Computed values

| crystal | space group | functional | orbital moment per Mn atom (M ∥ c) [μB] | orbital moment per Mn atom (M ∥ a) [μB] |
|---|---|---|---|---|
| MnCoGa2 | I4/mmm, tetragonal | r²SCAN with spin–orbit coupling | 0.018 | 0.014 |